DFT results

Task: estimate the transition-state theory on r2SCAN+rVV10 result for the etch step (*O)3Si(OH) + HF(g) + H2O(g) → (*O)2SiF(OH) + *OH + H2O(g) (HF breaking the Si-O back bond, with H2O as the proton's relay) on amorphous SiO<sub>2</sub> with a surface concentration of 1.4 free –OH sites/nm² (at the Si atom initially coordinated to four O atoms at 1.62, 1.63, 1.65 and 1.66 Å, breaking the 1.66 Å bond, 1.45 nm² supercell) (remark: this method missed its lab check on barriers; a lower adsorbed state, with the proton already passed, may exist; one patch of a glass that a learned potential made; one site of one small amorphous model; the surface is metastable, as it has a lower form).
Answer: log10(k/s⁻¹) for barrier crossing from the adsorbed state at 25 °C 4.5, log10(k/s⁻¹) for barrier crossing from the adsorbed state at 250 °C 7.6 and log10(k/s⁻¹) for barrier crossing from the adsorbed state at 600 °C 9.2

Q: What does transition-state theory on HSE06-D3(BJ)//r2SCAN+rVV10 with a CCSD(T) cluster correction give for the reaction H* + H* → H2(g) (recombinative desorption) at the two atoms of one dimer (Si-H and Si-H) on Si(001)-(2×1) with all other surface sites capped by Cl (2.36 nm² surface cell) (remark: r2SCAN+rVV10 missed its lab check on barriers)?
A: The log k (base 10, s⁻¹), 400 °C is -7.5, the log k (base 10, s⁻¹), 600 °C is -2.7, the log k (base 10, s⁻¹), 800 °C is 0.3 and the log k (base 10, s⁻¹), 1000 °C is 2.4.

Q: What does transition-state theory on RPBE//r2SCAN+rVV10 give for the reaction H* + H* → H2(g) (recombinative desorption) at neighbouring atoms of two dimers in one row (Si-H and Si-H) on H-covered Si(001)-2×1, with one Sn atom in the nearest like top site that isn't bonded to the site (2.36 nm² surface cell) (remark: r2SCAN+rVV10 missed its lab check on barriers)?
A: The log k (base 10, s⁻¹), 400 °C is -1.4, the log k (base 10, s⁻¹), 600 °C is 2.2, the log k (base 10, s⁻¹), 800 °C is 4.4 and the log k (base 10, s⁻¹), 1000 °C is 6.0.

Task: estimate the transition-state theory on HSE06-D3(BJ)//r2SCAN+rVV10 result for the reaction O-H* + GaEt3 → O-GaEt2* + C2H6 (first ligand exchange) on OH-terminated β-Ga<sub>2</sub>O<sub>3</sub>(010) with 5.8 terminal OH/nm² plus 5.8 bridging OH/nm² (1.37 nm² surface cell) (remark: r2SCAN+rVV10 missed its lab check on barriers; a lower path may exist).
Answer: log10(k/s⁻¹) from the adsorbed state at 100 °C 3.2, log10(k/s⁻¹) from the adsorbed state at 200 °C 5.1, log10(k/s⁻¹) from the adsorbed state at 300 °C 6.4 and log10(k/s⁻¹) from the adsorbed state at 400 °C 7.3